formula; symmetry; functional; remark; result
orthorhombic GdTiSiO5; Pbam; r²SCAN+U; the magnetic order is undecided; net spin moment 0.75 μB/atom
rhombohedral PbBi2S4(0001) surface; R-3m; r²SCAN; -; valence band maximum below the vacuum level 6.59 eV